Calculated properties

Calculations on the (101̄1) surface of Co₅Ge₃ (space group P6₃/mcm, #193) (5.6 Å film) with r2SCAN yield a surface energy of 1.6 J/m2.

Calculations on Ti5MoMn6 (space group Immm) with PET-OMat-S (machine-learned potential) yield a volume per atom of 13 Å³/atom.